Simulation summary

formula & theory & remark & segregation energy relative to the most stable site in bulk Ag (negative = favourable) [eV] \\
\hline
N diffusion along the Σ11 symmetric tilt grain boundary of fcc Ag with boundary plane (113) and tilt axis [1-10] & RPBE & the same calculation in r2SCAN missed its lab check & -0.26 \\